| Compound | Space group | Method | Result |
|---|---|---|---|
| Ca3CuAg2 | Pnma | r2SCAN | Ca 3d partial density of states at the Fermi level per eV per Ca atom 0.34; Cu 3d partial density of states at the Fermi level per eV per Cu atom 0.043; Ag 4d partial density of states at the Fermi level per eV per Ag atom 0.019 |
| Ca5Pt2 | C2/c | r2SCAN | average atomic basin volume of calcium from Bader analysis 18.4 Å³; average atomic basin volume of platinum from Bader analysis 55.6 Å³ |
| Sr4Au3Zn | Pmm2 | r2SCAN | colour parameter L* 79; CIELAB a* 4; CIELAB b* 17; C* 18 |
| RbAuI2Br | C2/m | r2SCAN+rVV10 | effective hole mass parallel to b 0.19 m₀; valence-band hole effective mass at an angle of 4° to c 0.20 m₀; hole effective mass at 4° from the a* axis 1.6 m₀ |